DFT results

crystal  system  method  remark  ΔEsw [meV per 8-atom cell]
an NbOI2-type monolayer of NbOBr2  at +2% strain along the halogen-bridged axis with the other axis held, uniform polarization reversal at fixed lattice  HSE06 on r²SCAN+rVV10 geometries  not checked against measurements; not at this method's own saddle  33.61